Simulation summary

With r2SCAN, we obtain for Mo5WRu4 (P4/mmm) an E_f of 0.25 eV per atom.